DFT results

Crystal; Space group; Case; Theory; Remark; Result
ZnIn2S2Se2; P1; 4 GPa; PET-OMat-S+D3(BJ) (machine-learned potential); -; atomic volume 23.0 Å3/atom
Pb3MgSe4; R-3m; -; LC-ωPBE; -; calculated VBM–CBM gap 5.27 eV
K3Ta2BiO9; P-3m1; -; vdW-DF-C09; doubtful: it includes the strain energy of another functional's geometry; formation energy -2.39 eV/atom
ordered PbS0.6Se0.4; Immm; -; GGA-PBEsol; -; θD from the mean sound velocity 220.2 K
CoAl2; Fm-3m; -; vdW-DF-C09; -; atomic volume 14.9 Å3/atom
WTiSi3C5; P3m1; -; OFR2; -; atomic volume 11.4 Å3/atom
ordered Hf0.5Zr0.5TaGe; I4mm; uniaxial [110] strain of -1%; r²SCAN; -; atomic volume 18.3 Å3/atom
Mg2AsPSe6; R3; -; rVV10; doubtful; harmonic mean of the directional hole effective masses 0.979 m_0